C₁₀H₂₈Co₂N₂O₁₈ (P1̄, No. 2) | r2SCAN+U+rVV10 | elastic constant (C44) 20.9 GPa | elastic constant (C55) 16.5 GPa | elastic constant (C66) 14.3 GPa | elastic constant (C14) 0.8 GPa | elastic constant (C15) 7.9 GPa | elastic constant (C16) -7.7 GPa
CaCoSi2 (P21/m) | DFT (r2SCAN) (remark: metallic, and in good metals electrons carry most of the heat) | bulk over shear modulus 1.61 | longitudinal sound speed 7.19 km/s | transverse sound speed 4.19 km/s | mean sound speed 4.64 km/s | Debye temperature 544 K | minimum lattice thermal conductivity 1.3 W/(m K)
PtCo₂Sb₆ (P3̄1m, No. 162) | DFT (r2SCAN) | unscreened plasma energy of free electrons 3.52 eV | least unscreened plasma energy over polarisations 3.26 eV | lowest plasmon 16.83 eV | sunlight absorbed by an opaque piece 44 % | daylight through a 10 nm film 11 % | width of hyperbolic range 0.00 eV
Sr₅Si₄ (C2/m, No. 12) | DFT (r2SCAN) | volume 29.5 Å³/atom
TlRb₅I₆ (C2/m, No. 12) | r2SCAN+rVV10 | electron mass (along a) 0.80 m_e | electron mass (along b) 0.82 m_e | electron mass (normal to the ab plane) 3.6 m_e
Ba4SrSb3O12 (Im-3m) | DFT (r2SCAN) | interband ε2 (3 eV) 0.09 | interband ε2 (5 eV) 1.7
NiScSi (Pnma, No. 62) | DFT (r2SCAN) (remark: metallic, and in good metals electrons carry most of the heat) | electronic thermal conductivity by Wiedemann Franz at 300 K 20 W/(m K) | bulk over shear modulus 1.81 | longitudinal sound speed 7.06 km/s | transverse sound speed 3.98 km/s | mean sound speed 4.43 km/s | Debye temperature 538 K | minimum lattice thermal conductivity 1.4 W/(m K)
Rh₂YB (Cmcm, No. 63) | DFT (r2SCAN) | volume 15.2 Å³/atom
MnLi₂Cl₆ (P2₁/c, No. 14) | r2SCAN+U | electrons per atom (filled shells, Mn 3d) 5.0 | band centre from the valence band top (filled shells, Mn 3d) -3.84 eV | electrons per atom (filled shells, Cl 3p) 5.5 | band centre from the valence band top (filled shells, Cl 3p) -1.64 eV
RuY₂LaCa (P4/mmm, No. 123), Mössbauer signal from 99Ru nuclei | DFT (r2SCAN) | isomer shift against Ru metal (Ru) 0.44 mm/s | quadrupole coupling (Ru) 0.09 mm/s | field gradient Vzz (Ru) 1.15 ×10²¹ V/m² | field gradient's asymmetry (Ru) 0.00
IrRu₃La₂ (R3̄m, No. 166) | DFT (r2SCAN) (remark: metallic, and in good metals electrons carry most of the heat) | bulk over shear modulus 11.8 | longitudinal sound speed 3.96 km/s | transverse sound speed 1.09 km/s | mean sound speed 1.25 km/s | Debye temperature 139 K | minimum lattice thermal conductivity 0.48 W/(m K)
K3Ti(O2)2F3 (Cmcm) | DFT (r2SCAN) | field gradient Vzz (Ti) 6.75 ×10²¹ V/m² | field gradient's asymmetry (Ti) 0.15 | quadrupole coupling size (Ti) 40.3 MHz | highest NQR line (Ti) 8.62 MHz
Al₄ScY (F4̄3m, No. 216) | DFT (r2SCAN) | elastic constant (C11) 193 GPa | elastic constant (C12) 38.1 GPa | elastic constant (C44) 65.2 GPa
Zn₇CuLa₂ (P4̄m2, No. 115) | DFT (r2SCAN) | colour CIELAB (L*) 82 | colour CIELAB (a*) 1 | colour CIELAB (b*) 1 | colour CIELAB (C*) 1
Ni₂F₅ (C2/m, No. 12) | r2SCAN+U | volume 11.4 Å³/atom
Sn₂Sr₂As₂P (C2/m, No. 12) | r2SCAN+rVV10 | resistivity times mean free path along worst axis 128 ×10⁻¹⁶ Ω m²
Ir₅Sc₂P₂ (P4/mmm, No. 123) | DFT (r2SCAN) | interband ε2 (3 eV) 21 | interband ε2 (5 eV) 10
Zn₄Zr₅Mg (P4/mmm, No. 123) | DFT (r2SCAN) | calculated band gap 0.00 eV
Y2Ir3AuGa4 (P-4m2) | DFT (r2SCAN) | wavelength (dip in reflectance) 560 nm | reflectance (dip in reflectance) 50 %
Ti10FeSb5 (I422) | DFT (r2SCAN) | sizes of spin moments (with spin-orbit coupling, Fe) 2.51 μB
Zn₂Mg₂BaGe₂ (R3̄m, No. 166) | DFT (r2SCAN) | plasma frequency 3.62 eV | rms Fermi velocity 6.88 ×10⁵ m/s | resistivity times mean free path 28.7 ×10⁻¹⁶ Ω m² | lowest plasma frequency 2.78 eV | highest plasma frequency 3.97 eV | resistivity times mean free path along best axis 24.8 ×10⁻¹⁶ Ω m²
HgRb₂SeBr₆ (I4/mmm, No. 139) | r2SCAN+rVV10 | volume 35.0 Å³/atom
Rh₅Nb₄As₅ (I4̄, No. 82) | r2SCAN + spin-orbit coupling | valence spin splitting 7 meV | valence spin splitting coefficient α 0.07 eV Å | conduction spin splitting 0.00 meV | conduction spin splitting coefficient α 0.06 eV Å
Sn₄IrRhMg₂ (Amm2, No. 38) | DFT (r2SCAN) | electrons per atom (filled shells, Sn 5p) 2.9 | band centre from the Fermi level (filled shells, Sn 5p) -3.72 eV